Calculated properties

Np2InK3O9 [P-3m1, trigonal] by HSE06 -> computed band gap 3.3 eV
Tl4LiF5 [I4/m, tetragonal] by r²SCAN -> computed band gap 2.9 eV
BiAgBa2 [Fm-3m, cubic] by HSE06 -> computed band gap 0.3 eV
Ag2TlRb2Br7 [I4/mmm, tetragonal] by HSE06 -> computed band gap 0.0 eV
Ba3Ga2N4 [C2/c] by HSE06 -> computed band gap 2.5 eV
ThAgLiSe3 [Cmcm, orthorhombic] by HSE06 -> computed band gap 2.4 eV
GaCu2CaF8 [C2/m, monoclinic] by HSE06 -> computed band gap 0.2 eV
C18H6Ca3O12 [R-3, rhombohedral] by HSE06 -> computed band gap 4.5 eV
BiLaRb2Te4 [P2/m, monoclinic] by HSE06 -> computed band gap 2.1 eV
C4H9Cl3Sn [P21/m, monoclinic] by HSE06 -> computed band gap 4.5 eV
Ga4AsP3 [P-43m, cubic] by HSE06 -> computed band gap 1.9 eV [measured: GaP0.75As0.25 (alloy, F-43m): band gap = 2.12 eV (300 K, indirect, single-crystal epitaxial film, optical measurement)]
CoZn2Cs3F9 [R-3m, rhombohedral] by HSE06 -> computed band gap 4.7 eV
SrCeBr6 [C2/m] by r2SCAN+rVV10 -> computed band gap 1.3 eV
SrCoS2O8 [R-3, rhombohedral] by HSE06 -> computed band gap 5.0 eV
PuCu2Bi2O4S2 [I4/mmm, tetragonal] by HSE06 -> computed band gap 0.3 eV
Ag2CO3 [C2/c, monoclinic] by HSE06 -> computed band gap 2.1 eV [measured: Ag2CO3 (monoclinic, P21/m): band gap = 2.5 eV]
AuCu3Sr2As4 [P-4m2, tetragonal] by r²SCAN -> computed band gap 0.0 eV
Bi2PtRuZr2 [I-42d, tetragonal] by HSE06 -> computed band gap 1.2 eV
MgNb2V2O8 [C2] by HSE06 -> computed band gap 2.2 eV
PtNi3 [Pnma, orthorhombic] by HSE06 -> computed band gap 0.0 eV
TlNiRuCl6 [P312] by HSE06 -> computed band gap 1.9 eV
PbSb2Po4 [R-3m, rhombohedral] by HSE06 -> computed band gap 0.0 eV
Au2Cl3 [Fdd2, orthorhombic] by HSE06 -> computed band gap 1.1 eV
Ta5Se8 [C2/m] by HSE06 -> computed band gap 0.0 eV